First-principles data

Formula	Symmetry	Theory	Remark	Result	experiment
R-3m PdCoO2(01-12) on P63/mmc Sc2O2S(0001)	-	r2SCAN+rVV10	this method failed a lab check: work of separation	work of separation (WoS) 1.40 J/m²	-
cubic CaO(100) with an orthorhombic SrSi6N8(100) overlayer	-	r2SCAN+rVV10 with HSE06 band edges	-	valence band offset E_v(SrSi6N8) − E_v(CaO) 1.68 eV; conduction band offset E_c(SrSi6N8) − E_c(CaO) 0.812 eV	-
orthorhombic Pd7Se4(100) on monoclinic TiS3(101), coincidence cell 2	-	r2SCAN+rVV10	this method failed a lab check: work of separation	work of separation (WoS) 0.998 J/m²	-
InAs/InP on InP(110)	-	HSE06 with spin–orbit coupling	-	conduction band offset E_c(InP) − E_c(InAs) 0.396 eV; valence band offset E_v(InAs) − E_v(InP) 0.613 eV; calculated energy gap of InAs 0.375 eV; calculated energy gap of InP 1.38 eV	the interface of InP with InAs: conduction band offset = 0.5 eV (InP's edge is the higher)
rhombohedral perovskite LaCuO3(01-12) on an orthorhombic perovskite BaTiO3(100) substrate, coincidence cell 2	-	r2SCAN+rVV10 with HSE06 band edges	this method failed a lab check: a barrier's change between two metals on one substrate	Φ_Bn 1.02 eV; Φ_Bp 2.50 eV	-
GdFeO3-type SrRuO3(100) on body-centered cubic Ta(110)	-	r2SCAN+rVV10	-	work of separation (WoS) 4.23 J/m²; minimum atom–atom distance between film and substrate 2.02 angstrom; Φ(SrRuO3) − Φ(Ta) -0.0770 eV	-
Fm-3m Al(100) on I-42d MgSiAs2(101)	-	r2SCAN+rVV10	this method failed a lab check: work of separation	work of separation (WoS) 0.988 J/m²	-
interface of CaZrO3 with BaHf0.25Ge0.75O3, (001) orientation, at the in-plane lattice constant of SrSnO3	-	a dielectric-dependent hybrid with spin–orbit coupling	-	valence band offset E_v(CaZrO3) − E_v(BaHf0.25Ge0.75O3) -0.250 eV; calculated energy gap of CaZrO3 6.10 eV; calculated energy gap of BaHf0.25Ge0.75O3 3.51 eV	-
tetragonal CuInSe2(110) with a cubic CuBr(110) overlayer	-	r2SCAN+rVV10 with HSE06 band edges	-	valence band offset E_v(CuBr) − E_v(CuInSe2) -0.230 eV; conduction band offset E_c(CuBr) − E_c(CuInSe2) 1.22 eV	-
antifluorite Na2O(111) on tetragonal CuGaSe2(101), coincidence cell 2	-	r2SCAN+rVV10	-	work of separation (WoS) 0.576 J/m²; minimum atom–atom distance between film and substrate 1.84 angstrom; interfacial dipole energy -1.96 eV	-
rhombohedral RbLaO2(10-14) on tetragonal SnO2(100)	-	r2SCAN+rVV10	-	work of separation (WoS) 0.481 J/m²; minimum atom–atom distance between film and substrate 2.78 angstrom; interfacial dipole energy -2.18 eV	-
P-4m2 CdZnTe2(100) [zincblende (110)] on F-43m HfPdSn(110)	-	r2SCAN+rVV10 with HSE06 band edges	-	valence band offset E_v(CdZnTe2) − E_v(HfPdSn) -1.02 eV; conduction band offset E_c(CdZnTe2) − E_c(HfPdSn) -0.0695 eV	-
Sb2O3(100)–Cu(111) interface	-	r2SCAN+rVV10	-	interfacial separation 2.32 angstrom	-
3C-Ag(110) on cubic AgCl(110), coincidence cell 4	-	r2SCAN+rVV10	-	minimum atom–atom distance between film and substrate 2.77 angstrom; interfacial dipole energy -1.19 eV	-
P21/m Zn3Mo2O9(10-2) on C2/c BiVO4(010)	-	r2SCAN+rVV10 with HSE06 band edges	-	valence band offset E_v(Zn3Mo2O9) − E_v(BiVO4) 0.265 eV; conduction band offset E_c(Zn3Mo2O9) − E_c(BiVO4) 1.53 eV	-
HfGe2 on AlSb(001)	-	r2SCAN with HSE06 band edges	this method failed a lab check: a barrier's change between two contacts on one III–V crystal; this method failed a lab check: a barrier's change between two nitrides or other such compounds on Si or Ge	Φ_Bn 1.04 eV; Φ_Bp 0.531 eV	-
a-Al0.9Si0.1O1.55 on GaN	-	r2SCAN with hybrid band edges	a learned potential made the glass	valence-band offset ΔE_v (barrier for holes) 1.67 eV	-
Fd-3m Y2Ti2O7(110) on Fd-3m Gd2Sn2O7(110)	-	r2SCAN+rVV10	-	work of separation (WoS) 2.96 J/m²; minimum atom–atom distance between film and substrate 1.94 angstrom; interfacial dipole energy -0.0981 eV	-
tetragonal ZnGa2Te4(100) on cubic PbS(100)	-	r2SCAN+rVV10	-	work of separation (WoS) 0.253 J/m²; minimum atom–atom distance between film and substrate 3.55 angstrom; interfacial dipole energy -0.0154 eV	-
LaAu4In2	I4/mmm	DFT (r2SCAN)	-	shear modulus of elasticity 29 GPa; E 80 GPa	-
tetragonal SnO2(110) with a half-Heusler YPtSb(110) overlayer, coincidence cell 3	-	r2SCAN+rVV10 with HSE06 band edges	-	valence band offset E_v(YPtSb) − E_v(SnO2) 3.40 eV; conduction band offset E_c(YPtSb) − E_c(SnO2) 1.19 eV	-
P4/mmm TiAl(001) on I-43d Sc4C3(100)	-	r2SCAN+rVV10 with HSE06 band edges	this method failed a lab check: a barrier's change between two metals on one substrate	Φ_Bn 0.485 eV; Φ_Bp 0.484 eV	-
In2SbP	I-42d	r2SCAN+rVV10	-	calculated band gap 0.5 eV	-
single-layer ZrSe3 supported on ZrSiSe	-	r2SCAN+rVV10	-	rigid work of separation 0.341 J/m²; interfacial spacing 3.15 angstrom; work function Φ of the contact 4.95 eV; vacuum-level shift ΔE_vac upon sheet adsorption -0.00847 eV	-
rhombohedral LaCuO2(01-12) on hexagonal ZnS(10-10) [4H polytype]	-	r2SCAN+rVV10	-	work of separation (WoS) 0.783 J/m²; minimum atom–atom distance between film and substrate 1.94 angstrom; interfacial dipole energy -1.07 eV	-
LaScO3(100)–Ir(001) interface	-	r2SCAN+rVV10 with HSE06 band edges	-	Φ_Bn 2.66 eV	-
tetragonal SrS2(100) on trigonal Ge2Sb2Te5(0001)	-	r2SCAN+rVV10	-	work of separation (WoS) 0.429 J/m²; minimum atom–atom distance between film and substrate 3.27 angstrom; interfacial dipole energy -0.129 eV	-
trigonal CaMg2Bi2(0001) on tetragonal BaTiO3(110), coincidence cell 3	-	r2SCAN+rVV10	-	work of separation (WoS) 1.10 J/m²; minimum atom–atom distance between film and substrate 1.92 angstrom; interfacial dipole energy -0.128 eV	-
cubic TiN(100) on a yellow TlI(001) substrate	-	r2SCAN+rVV10 with HSE06 band edges	this method failed a lab check: a barrier's change between two metals on one substrate	Φ_Bn 0.0401 eV; Φ_Bp 2.21 eV	-
2D heterostructure BN/In2Se3-tet	-	r2SCAN+rVV10 with HSE06 band edges	this method failed a lab check: barrier for holes	valence band offset E_v(In2Se3-tet) − E_v(BN) 1.19 eV	-
P4/mmm MnPd(101) on C2/c CaAl4O7(100)	-	r2SCAN+rVV10	this method failed a lab check: work of separation	work of separation (WoS) 0.977 J/m²	-
Fm-3m Ag(110) on Pnma BaCu2S2(100), fit 3	-	r2SCAN+rVV10 with HSE06 band edges	this method failed a lab check: a barrier's change between two metals on one substrate	Φ_Bn 1.22 eV; Φ_Bp 0.811 eV	-